Simulation summary

PBEsol ΔSCF on r2SCAN+rVV10 geometries gives a surface Zn atom (bonded to 2 F and 2 O, and to O of the adsorbate; 1.0 Å below the adsorbate-free surface's top heavy atom) beside reacted hexafluoroacetylacetone (enol) (split into C5HF6O2 (on Zn) and H (on O)) on wurtzite ZnO(10-10) fluorinated to 11.9 F/nm² (θ = 0.75 nm⁻²) (remark: its lab check passed, but had no case like this; the surface is metastable, as it has a lower form; its calibration, in a metal, may not carry over; other products may be lower) an EB(Zn 2p3/2) (adsorbate-free surface E_vac = 0, calibrated to one experimental line) of 1028.02 eV.